First-principles data

According to PET-MAD-S 1.6+D3(BJ) (machine-learned potential), TiSSe (I2$_1$2$_1$2$_1$, no. 24) (+2% uniaxial strain along [010]) has a volume of 26.6 Å³ per atom. According to LDA, Fe2Si (P-3m1) has a density of states within about 0.2 eV of the Fermi level of 0.642 states/eV per atom, a spin polarisation near the Fermi level of 38.54 %, a largest spin moment on one atom of 2.418 μB, a magnetocrystalline anisotropy (positive for an easy axis) of -0.047 meV/atom, a magnetocrystalline anisotropy per volume (positive for an easy axis) of -0.750 MJ/m³ and an orbital moment of the most magnetic element of 0.015 μB. According to r2SCAN, In2Al7 (P-31m) has a volume of 18.2 Å³ per atom. At the PBEsol level, Cd$_3$HgSeS$_3$ (Amm2, no. 38) shows a volume of 25.8 Å³ per atom. According to SevenNet-l3i5 (machine-learned potential), MnIrPt$_6$ (I4/mmm, no. 139) has a volume of 15.3 Å³ per atom. According to PBEsol, HfPd7 (Fm-3m) (at 3 GPa) has a Poisson's ratio (Hill average) of 0.346, a longitudinal speed of sound in a polycrystal of 4.963 km/s, a transverse speed of sound in a polycrystal of 2.410 km/s and an elastic Debye temperature of 328.0 K. At the RPA@r2SCAN level, cubic CaCrO$_3$ (remark: not the ground state) shows a formation energy of -2.53 eV per atom. At the SCAN level, Au2Ag3 (I4/mmm) shows a density of states within about 0.2 eV of the Fermi level of 0.279 states/eV per atom.